Q: What does r2SCAN with spin–orbit coupling give for MoW7Se16 (P-6m2) (remark: The undoped crystal's own electrons and holes change the coefficient by 10 μV/K or more up to 10¹⁸ per cm³ at 900 K, and the second set's often at heavier doping and lower temperature too. Those values hang on the gap, and on giving electrons and holes the same relaxation time. r2SCAN usually makes a gap too narrow. HSE06 gives these bands a gap of 1.40 eV)?
A: The number density of carriers of each sign without doping at 600 K is 4.2e+15 per cm³ and the number density of carriers of each sign without doping at 900 K is 2.6e+17 per cm³.

Q: What does r2SCAN+rVV10 give for RbAu3Se2 (P-3m1)?
A: The highest lattice vibrational frequency is 250 1/cm, the highest LO phonon frequency at Γ is 248 1/cm, the phonon band centre is 98 1/cm, the ΘD from the first moment of the phonon DOS is 187 K, the largest phonon band gap is 78 1/cm and the zero-point vibrational energy is 18.2 meV atom⁻¹.

Q: What does r2SCAN meta-GGA give for Ru2As3P (Pm)?
A: The piezoelectric stress coefficient e33 maximized over crystal orientation is 0.15 C/m2, the maximum longitudinal piezoelectric strain constant is 0.5 pC/N, the maximum shear piezoelectric charge constant is 1.1 pC/N, the magnitude of dh is 0.4 pC/N, the highest longitudinal piezoelectric coefficient g is 1.9 mV m/N and the maximum thickness-mode electromechanical coupling coefficient k_t² is 0.0 %.

Q: What does r2SCAN meta-GGA give for W4Gd2O15 (P2_1/c) (remark: without LO-TO splitting)?
A: The highest-frequency Γ mode without LO–TO splitting is 1008 1/cm.